## TaCu4Al3 in P4/mmm
HSE06 results
density of states within about 0.2 eV of the Fermi level: 0.194 states/eV per atom

## CrGa3 in I4/mmm
r²SCAN+rVV10 results
remark: not the ground state
density of states within about 0.2 eV of the Fermi level: 0.328 states/eV per atom
spin polarisation near the Fermi level: 0.00 %
largest spin moment on one atom: 2.949 μB

## PdPtCu2O4 in P2/m, ε_[001] = -3%, uniaxial
optB88-vdW results
density of states within about 0.2 eV of the Fermi level: 0.647 states/eV per atom

## Pt2Fe5Pd in Imm2, lattice parameters set to Mn2Fe5Pd values
HSE06 results
density of states within about 0.2 eV of the Fermi level: 0.448 states/eV per atom
spin polarisation near the Fermi level: -53.47 %
largest spin moment on one atom: 3.066 μB

## stannous selenide (SnSe) in P63/mmc
r²SCAN-L results
density of states within about 0.2 eV of the Fermi level: 0.147 states/eV per atom

## SnAl2C in R-3m
LDA results
density of states within about 0.2 eV of the Fermi level: 0.257 states/eV per atom
mean Fermi velocity: 10.06 10⁵ m/s

## Ti3Ru2Fe in P4/mmm
r²SCAN results
density of states within about 0.2 eV of the Fermi level: 0.235 states/eV per atom

## Co3Pt2Al3 in R-3m
r²SCAN results
density of states within about 0.2 eV of the Fermi level: 0.488 states/eV per atom
spin polarisation near the Fermi level: -42.80 %
largest spin moment on one atom: 1.935 μB

## In3Te4 in R-3m, -3% uniaxial strain along [0001]
r²SCAN results
density of states within about 0.2 eV of the Fermi level: 0.200 states/eV per atom

## V6MoFe in P4/mmm, +2.4% biaxial strain in the (001) plane
v2-sregTM results
density of states within about 0.2 eV of the Fermi level: 1.064 states/eV per atom

## NbPt2SSe5 in P3m1
r²SCAN+rVV10 results
density of states within about 0.2 eV of the Fermi level: 0.277 states/eV per atom

## AuCuZn2 in Pmmn, -1.6% isotropic strain within the (001) plane
vdW-DF3-opt1 results
density of states within about 0.2 eV of the Fermi level: 0.282 states/eV per atom